{"formula": "a shorted capacitor of polar (Pca21) Hf0.5Zr0.5O2 (111) between Ru(0001) electrodes", "case": "6 cation planes thick, ordered alloy, hcp Ru strained to fit the film, abrupt single-domain model, polarization counted from cubic fluorite, with 1/2 N added for each outermost cation at its top interface, polarized toward the top interface", "xc": "RPBE on r²SCAN+rVV10 geometries", "remark": "not checked against measurements", "out-of-plane internal field E_int in the film (positive if parallel to the polarization) [MV/cm]": 1.8}